Computed values

A 2D sheet of monoclinic InGa2Se2S (Cm) (thickness of 2 layers) was studied in PBE+D3(BJ), where its mh* (harmonic average over directions) equals 4.208 m_e.
monoclinic BiSb3STeSe4 (Cm) was studied in PBE+D3 (remark: doubtful: the gap is so narrow that the bands may be inverted), where its mh* (harmonic average over directions) equals 0.527 m_e.
A 2D sheet of monoclinic Ga4TeSeS2 (Cm) (thickness of 2 layers) was studied in rev-vdW-DF2, where its mh* (harmonic average over directions) equals 0.212 m_e.
hexagonal ordered AlS0.5Se0.5 (P-6m2) was studied in LDA+SOC, where its mh* (harmonic average over directions) equals 0.462 m_e and its maximum phonon frequency at Γ (simulation cell) equals 481.3 1/cm.
MgZnSe2 (R3m) was studied in DFT (LDA), where its mh* (harmonic average over directions) equals 0.270 m_e.
In2GaAlO6 (Cm) was studied in r²SCAN+D4 (remark: doubtful), where its mh* (harmonic average over directions) equals 1.017 m_e.
Within DFT-PBE, trigonal Na2Li2Se3S (P3m1) is found to have a mh* (harmonic average over directions) of 1.306 m_e.
orthorhombic TiGe2O6 (C222) was studied in DFT-r2SCAN (remark: doubtful), where its mh* (harmonic average over directions) equals 3.400 m_e.
monoclinic Sn2Ge6S3Se5 (Pm) was studied in rSCAN, where its mh* (harmonic average over directions) equals 0.342 m_e.
monoclinic Ga2AlP2As (Cm) was studied in DFT-PBE, where its mh* (harmonic average over directions) equals 0.224 m_e.
monoclinic LiPbOI (C2/m) was studied in DFT-PBEsol, where its mh* (harmonic average over directions) equals 2.737 m_e.
cubic BeZn3S4 (P-43m) was studied in TPSS, where its mh* (harmonic average over directions) equals 0.478 m_e.
A sheet of 2H-WTe2 (P63/mmc) (1 layer) was studied in rev-vdW-DF2, where its mh* (harmonic average over directions) equals 0.427 m_e.
Within RPBE, tetragonal ordered PbS0.8Se0.2 (I4/mmm) (remark: doubtful: the gap is so narrow that the bands may be inverted) is found to have a mh* (harmonic average over directions) of 0.104 m_e.
Within AM05, In3AsP2 (Cc) is found to have a mh* (harmonic average over directions) of 0.079 m_e.
Within DFT-PBE, rhombohedral OsRuFe6C8 (R3) (remark: doubtful: the gap is so narrow that the bands may be inverted) is found to have a mh* (harmonic average over directions) of 1.656 m_e.